At the PBEsol on rescaled r²SCAN geometries level, a free-standing 1.95 nm thick (001) film of MoSi2 (I4/mmm) (15 atomic layers, both faces Si-terminated and cut 1.29 Å above the next Mo layer) shows a density of states at the Fermi level of 0.150 states/(eV atom).
According to r2SCAN meta-GGA, a free-standing [21̄1̄0] nanowire (d = 1.51 nm) of hexagonal ruthenium metal (No. 194) (36 atoms per unit cell) (remark: magnetic here, unlike the bulk, perhaps spuriously; functionals differ widely on its moments; its moments gain little, and may vanish with more k-points) has a density of states at the Fermi level of 1.11 states/(eV atom).
At the r2SCAN meta-GGA level, an unsupported 3.91-nm-thick nanosheet with (111) faces, made of cubic aluminum (No. 225) (17 monolayers) shows a density of states at the Fermi level of 0.362 states/(eV atom).
At the r²SCAN on PBEsol geometries level, randomly distributed H interstitials in cubic nickel disilicide (No. 225) (concentration of 12.1 per 100 host sites) (remark: many defects may have changed form on relaxing; not fully relaxed) shows a density of states at the Fermi level of 0.23 states/(eV atom).
At the r2SCAN meta-GGA level, a free-standing 0.8 nm thick (0001) film of MoP (P-6m2) (5 atomic layers, both faces Mo-terminated, with 5.5 N atoms/nm² adsorbed in an ordered layer on the top face) shows a density of states at the Fermi energy per conductor atom of 0.648 states/(eV atom).
At the r2SCAN meta-GGA level, a free-standing 3.06 nm thick (001) film of NiSi (Pnma) (44 atomic layers, both faces Si-terminated and cut 0.59 Å above the next Ni layer) (remark: a slightly lower magnetic state may exist) shows a density of states at the Fermi level of 0.320 states/(eV atom).
According to PBEsol on rescaled r²SCAN geometries, an unsupported 0.99-nm-thick nanosheet with (110) faces, made of tetragonal copper dialuminide (No. 140) (9-layer slab, Al-terminated on both sides, outermost Al–Al interlayer spacing 1.35 Å before relaxation) has a density of states at the Fermi level of 0.387 states/(eV atom).
At the RPBE on rescaled r²SCAN geometries level, an unsupported 0.61-nm-thick nanosheet with (111) faces, made of cubic cobalt disilicide (No. 225) (6 atomic layers, Si termination top and bottom, bulk-truncated d12(Si–Co) = 0.77 Å, ordered N adatoms (8.2 nm⁻²) on the top face only) shows a density of states at the Fermi energy per conductor atom of 0.527 states/(eV atom).
According to LDA on PBEsol geometries, random substitution of cobalt by aluminum in cubic cobalt aluminide (No. 221) (defect-to-lattice-site ratio 2.8:100, corresponding to 6% of the cobalt positions) has a density of states at the Fermi level of 0.53 states/(eV atom).
According to LDA on PBEsol geometries, random substitution of nitrogen by sulfur in cubic hafnium mononitride (No. 225) (defect-to-lattice-site ratio 2.9:100, corresponding to 6% of the nitrogen positions) has a density of states at the Fermi level of 0.30 states/(eV atom).
At the RPBE on rescaled r²SCAN geometries level, an unsupported 1.16-nm-thick nanosheet with (100) faces, made of cubic iridium (No. 225) (slab of 6 atomic layers, ordered N adlayer (6.7 atoms/nm²) on the top surface) shows a density of states at the Fermi energy per conductor atom of 1.26 states/(eV atom).
At the RPBE on rescaled r²SCAN geometries level, a free-standing 0.76 nm thick (100) film of Rh (Fm-3m) (4 atomic layers, with 6.9 Cl atoms/nm² adsorbed in an ordered layer on the top face) shows a density of states at the Fermi energy per conductor atom of 1.84 states/(eV atom).
According to RPBE on rescaled r²SCAN geometries, a free-standing 1.18 nm diameter [111] nanowire of Mo (Im-3m) (19 atoms per repeat) has a density of states at the Fermi level of 1.00 states/(eV atom).
At the LDA on PBEsol geometries level, random substitution of tantalum by titanium in trigonal ditantalum nitride (No. 164) (defect-to-lattice-site ratio 12.1:100, corresponding to 18% of the tantalum positions) shows a density of states at the Fermi level of 0.42 states/(eV atom).
At the RPBE on rescaled r²SCAN geometries level, a free-standing [101̄0] nanowire (d = 0.97 nm) of hexagonal tungsten carbide (No. 187) (36 atoms/cell, cell formula W₁₈C₁₈) (remark: a slightly lower magnetic state may exist) shows a density of states at the Fermi level of 0.527 states/(eV atom).
At the r2SCAN meta-GGA level, an unsupported 0.72-nm-thick nanosheet with (100) faces, made of cubic nickel monoaluminide (No. 221) (5-atomic-layer slab, Al termination on both surfaces, ordered N overlayer adsorbed on the upper one at a coverage of 6.1 atoms/nm²) shows a density of states at the Fermi energy per conductor atom of 0.502 states/(eV atom).
At the DFT (PBEsol) level, C lattice sites left vacant at random in cubic tantalum monocarbide (No. 225) (defect-to-lattice-site ratio 5.8:100, corresponding to 12% of the carbon positions) shows a density of states at the Fermi level of 0.31 states/(eV atom).
At the RPBE on rescaled r²SCAN geometries level, a free-standing [100] nanowire (d = 1.01 nm) of cubic tungsten (No. 229) (16 atoms per unit cell) shows a density of states at the Fermi level of 1.01 states/(eV atom).
According to LDA on PBEsol geometries, antisite mixing between the sublattices of trigonal Al₃Ni₂ (No. 164) (chemical long-range order 0.75 on a scale from 0 for random to 1 for ordered) has a density of states at the Fermi level of 0.34 states/(eV atom) and an energy per atom relative to the perfect crystal of 0.159 eV/atom.
At the DFT (PBEsol) level, Si lattice sites left vacant at random in tetragonal tungsten disilicide (No. 139) (defect-to-lattice-site ratio 5.8:100, corresponding to 9% of the silicon positions) shows a density of states at the Fermi level of 0.40 states/(eV atom).
At the RPBE on rescaled r²SCAN geometries level, a free-standing [100] nanowire (d = 1.52 nm) of cubic tantalum metal (No. 229) (33 atoms per unit cell) (remark: a slightly lower magnetic state may exist) shows a density of states at the Fermi level of 1.31 states/(eV atom).
At the PBEsol on rescaled r²SCAN geometries level, a free-standing 0.63 nm thick (110) film of RuAl (Pm-3m) (3 atomic layers, with 7.9 O atoms/nm² adsorbed in an ordered layer on the top face) (remark: functionals differ widely on its moments) shows a density of states at the Fermi energy per conductor atom of 1.02 states/(eV atom).
At the r²SCAN on PBEsol geometries level, randomly placed interstitial C atoms in TiSi2 (Fddd) (11.9 per 100 lattice sites) (remark: a cell changed shape, which a film might not allow) shows a density of states at the Fermi level of 0.31 states/(eV atom).
At the r²SCAN on PBEsol geometries level, randomly distributed H interstitials in hexagonal cobalt (No. 194) (defect-to-lattice-site ratio 12.0:100, initial spin moments aligned parallel) (remark: this functional tends to overestimate metals' moments) shows a density of states at the Fermi level of 0.66 states/(eV atom).
At the DFT (PBEsol) level, Al lattice sites left vacant at random in monoclinic AlCu (No. 12) (defect-to-lattice-site ratio 12.0:100, corresponding to 24% of the aluminum positions) (remark: the lattice partly rebuilt itself on relaxing; a cell changed shape, which a film might not allow; not fully relaxed) shows a density of states at the Fermi level of 0.27 states/(eV atom).
According to RPBE on rescaled r²SCAN geometries, a free-standing 1.29 nm diameter [110] nanowire of NbAs (I41md) (36 atoms per repeat, as Nb18As18) (remark: partly reconstructed from the ideal cut) has a density of states at the Fermi level of 0.508 states/(eV atom).
According to r²SCAN on PBEsol geometries, random substitution of tantalum by aluminum in cubic tantalum mononitride (No. 225) (defect-to-lattice-site ratio 2.9:100, corresponding to 6% of the tantalum positions) (remark: the perfect host distorts too) has a density of states at the Fermi level of 0.29 states/(eV atom).
According to PBEsol + non-self-consistent spin-orbit coupling on rescaled r²SCAN geometries, a free-standing 0.41 nm thick (11-20) film of Os (P63/mmc) (3 atomic layers) (remark: functionals differ widely on its moments) has a density of states at the Fermi level of 1.37 states/(eV atom).
According to LDA on PBEsol geometries, random substitution of nitrogen by chlorine in cubic zirconium mononitride (No. 225) (defect-to-lattice-site ratio 2.9:100, corresponding to 6% of the nitrogen positions) has a density of states at the Fermi level of 0.34 states/(eV atom).
According to PBEsol + non-self-consistent spin-orbit coupling on rescaled r²SCAN geometries, an unsupported 0.48-nm-thick nanosheet with (111) faces, made of cubic gold (No. 225) (2 monolayers) has a density of states at the Fermi level of 0.345 states/(eV atom).
At the RPBE on rescaled r²SCAN geometries level, a free-standing [100] nanowire (d = 1.68 nm) of cubic copper (No. 225) (69 atoms per unit cell) shows a density of states at the Fermi level of 0.341 states/(eV atom).
At the LDA on PBEsol geometries level, randomly placed interstitial H atoms in RhAl (Pm-3m) (6.1 per 100 lattice sites) shows a density of states at the Fermi level of 0.37 states/(eV atom).